Calculated properties

In4P6N12S in Cm
functional: r2SCAN shifted to the HSE06 gap
n_∞: 2.32
high-frequency dielectric constant ε_∞: 5.41
refractive index n (λ = 589 nm): 2.39
zero-frequency electronic birefringence Δn(0): 0.086
birefringence value (Δn) at λ = 589 nm: 0.277
photon energy hν at the 1 per micron onset of direct absorption: 1.77 eV

barium ytterbium silver sulfide (Ba2YbAg5S6) in C2/m
functional: r2SCAN
plasma frequency ω_p: 0.72 eV
rms Fermi velocity ⟨v_F²⟩^(1/2): 0.99 ×10⁵ m/s
product of electrical resistivity ρ and carrier mean free path λ: 119 ×10⁻¹⁶ Ω m²
smallest intraband plasma frequency: 0.55 eV
maximum plasma frequency: 0.96 eV
resistivity × MFP along the best axis: 65.1 ×10⁻¹⁶ Ω m²

Mn-Ni-Sn compound Mn2NiSn3 in Cmmm
functional: r2SCAN
magnitude of m_s(Mn) with SOC: 3.40 Bohr magnetons

Cr-Co compound CrCo in Cm
functional: r2SCAN
theoretical bandgap energy: 0.00 eV

potassium sodium cobalt bromide (KNaCoBr4) in P21/m
functional: r2SCAN+U+rVV10
average volume per atom: 29.9 Å³/atom

Co-Rh-Pt compound CoRh2Pt in I-4m2
functional: r2SCAN
net magnetic moment μ: 0.74 μB/atom

magnesium iridium germanide (MgIr2Ge) in Fm-3m
functional: r2SCAN
occupation n_5d per Ir atom: 8.3
centre of gravity of the occupied Ir 5d states with respect to the Fermi energy: -3.73 eV
occupation n_4s per Ge atom: 1.4
centre of gravity of the occupied Ge 4s states with respect to the Fermi energy: -10.80 eV
occupation n_4p per Ge atom: 3.0
centre of gravity of the occupied Ge 4p states with respect to the Fermi energy: -5.84 eV

V-Fe-Ir compound VFe4Ir in C2/m
functional: r2SCAN
D(E_F): 0.56 per eV per atom

platinum indium germanide (PtIn6Ge2) in P-62m
functional: r2SCAN
interband ε_2 at 0.5 eV: 104
interband ε_2 at 0.75 eV: 88
interband ε_2 at 1 eV: 87
interband ε_2 at 1.25 eV: 67
interband ε_2 at 1.5 eV: 53
interband ε_2 at 2 eV: 30

ScRh3Sb2 in C2/m
functional: r2SCAN
occupation n_5p per Sb atom: 3.4
centre of gravity of the occupied Sb 5p states with respect to the Fermi energy: -4.41 eV

B5BaF3O7 in Cmc21
functional: r2SCAN
occupation n_2p per F atom: 5.6
occupied F 2p band centre relative to the VBM: -3.26 eV

thorium bismuth antimonide (ThBiSb) in P4/nmm
functional: r2SCAN+rVV10
average interband contribution to Im(ε) in the 800–2500 nm range: 20